Calculated properties

crystal	symmetry	system	method	unit cell dimension a [Å]	c-axis lattice parameter [Å]	density [g/cc]	average distance from each atom to its closest neighbor [Å]	minimum distance from Li to its nearest neighbors [Å]	distance from Li to its farthest first-shell neighbor [Å]
NbTaLi2O6	No. 146	-1.2% isotropic strain within the (0001) plane	DFT-PBE	5.187	14.51	5.656	1.949	2.110	2.316